First-principles data

Crystal  Symmetry  System  Method  Remark  Result
CoSi2  Fm-3m  fluorite-type structure, in tension along [221], other stresses relaxed  r2SCAN  -  true stress in tension at 12.5% strain 18.6 GPa
gas-phase dissociative ionization e⁻ + ScMe3 → ScMe2⁺ + CH3 + 2 e⁻  -  -  ωB97M-V//ωB97X-D3(BJ)  not checked against measurements  thermochemical threshold E_th(0 K) 8.93 eV
free-standing HfO2 slab (parent phase: polar orthorhombic Pca21, orientation: (001), cation layers: 4)  -  polar axis c, with 2 H2O taken up on each face per 26 Å² cell  one-shot HSE06 on r²SCAN+rVV10 orbitals and geometries  not checked against measurements; includes the effect of the field from its faces' net charge; it may have no barrier to the lower form; only metastable  surface excess energy per unit area relative to the parent crystal and gaseous H2O at 0 K, averaged over both sides 0.118 J m-2; relative energy (references: bulk monoclinic P21/c and free H2O, 0 K) 120.1 meV per cation
amorphous indium gallium zinc oxide with an atomic ratio of In:Ga:Zn = 1:4:1  -  Ga atom (with a share of the trapped electrons; neighbours O at 1.86, 1.91 and 1.97 Å; nearest metal Ga at 2.44 Å; 1.61 Å from the defect) at an O vacancy holding one H (charge -1; as H on metal; the missing O was bonded to 3 Ga; nearest metals Ga at 1.5 Å, Ga at 1.6 Å, Ga at 2.1 Å, Ga at 2.7 Å and Ga at 3.4 Å)  LAK ΔSCF on r²SCAN geometries  not checked against measurements; a learned potential made the glass; metals trap two of the electrons, and in HSE06 such forms are almost never as stable as charge +1; without the cell's charged background, about 0.2 eV higher per unit of positive charge  Ga 2p chemical shift in binding energy, referenced to the average of all Ga sites in the defect-free film -1.05 eV
interstitial F at the (211) twin boundary in θ-CuAl2  -  one solute atom per 0.74 nm²  r2SCAN  not checked against measurements  free-surface minus interface segregation energy per solute atom (Rice-Wang, negative = embrittling), with the most stable site on either fracture surface -0.94 eV; ΔW_sep per unit area with the solute on its preferred fracture surface, at the most stable site -0.20 J m-2; FS segregation energy of the solute from an interstitial site in bulk CuAl2, minimum-energy site on either fracture surface (negative = bound) -1.40 eV
an isolated pair of neutral Li and Ba atoms  -  lowest electronic state found, relative to the separate atoms  scalar-relativistic Hartree-Fock  not checked against measurements  pair potential V(r) at r = 0.35 Å 976.3 eV; pair potential V(r) at r = 0.4 Å 711.7 eV; pair potential V(r) at r = 0.45 Å 535.5 eV; pair potential V(r) at r = 0.5 Å 411.2 eV; pair potential V(r) at r = 0.6 Å 249.7 eV; pair potential V(r) at r = 0.7 Å 156.6 eV
4H-SiC  -  substitutional Fe impurity at the Si site (Fe_Si), 4H polytype, charge +1, spin 3/2, on the hexagonal site of Si, about C3v symmetry, nucleus: Si with 4 C at 1.88 to 1.89 Å, 3.08 Å from the atom with the most spin, mean of 3 alike  DD-PBE0 on HSE06 geometries  the ground state is unsure; the isotropic part lacks core polarization  Fermi-contact hyperfine coupling a for silicon-29 -2.01 MHz; axial component b of the ²⁹Si hyperfine tensor (A∥ = a + 2b) -0.84 MHz
amorphous Si3N4 with 4.3 NH2 and 4.3 NH per nm²  -  reaction NH2* + ethanedithiol → C2H5S2* + NH3 (ethanedithiol = 1,2-ethanedithiol), 1.16 nm² cell, gas at 10 Pa  transition-state theory on rev-vdW-DF2//r²SCAN+rVV10  this method missed its lab check on sticking probabilities; a higher saddle may lie on the way; its edge-sharing tetrahedra may be unusually reactive; one patch of a glass that a learned potential made; the saddle covers only part of the step; the slab has a lower form  Arrhenius E_a of the reaction from the adsorbed state at 250 °C 0.88 eV; common logarithm of the forward reaction rate coefficient (per second, from the adsorbed state) at 250 °C 2.5; log10 of the reverse rate constant in s⁻¹ at 250 °C 12.3; log10 of the reactive sticking probability at 250 °C -7.9
bare Ru(0001)  -  surface Ru atom (bonded to H and 9 Ru; level with the adsorbate-free surface's top heavy atom; one of 2 alike) beside reacted MeCHO (split into C2H3O (on Ru) and H (on Ru)), coverage 0.99 per nm²  PBEsol ΔSCF on r²SCAN+rVV10 geometries  other products may be lower  Ru 3d5/2 core-electron binding energy (CEBE) from E_F on a scale anchored to one measured line 279.63 eV; Ru 3d5/2 BE shift from the substrate signal -0.36 eV
Pt  Fm-3m  free-standing 1.72 nm diameter [110] nanowire, 43 atoms per repeat  RPBE on rescaled PBEsol geometries  not checked against measurements  excess energy with respect to bulk at 0 K 0.326 eV/atom; excess energy normalized by the nominal surface area at 0 K 1.44 J m-2
gaseous WEtCl5⁻  -  doublet, anion of: pentachloro(ethyl)tungsten  ωB97X-D3(BJ)  -  ∠(Cl–W–Cl)_max 180 deg
single Sb-for-Ti substitution in the uppermost atomic plane of Ti(0001)  -  -  rev-vdW-DF2  this method missed its lab check on pure metals; magnetic, but relaxed without spin  substitutional incorporation energy (Sb source: gaseous SbH3 minus 3/2 H2, Ti sink: crystalline Ti) -4.34 eV